DFT results

CHCCH2O* on Co(0001) / rev-vdW-DF2 / shortest adsorbate-to-substrate C–Co bond distance: 1.98 angstrom / shortest adsorbate-to-substrate O–Co bond distance: 1.99 angstrom / intramolecular C–H bond length of the adsorbed species: 1.10 angstrom / longest carbon-carbon bond length in the adsorbate: 1.51 angstrom / intramolecular C–O bond length of the adsorbed species: 1.46 angstrom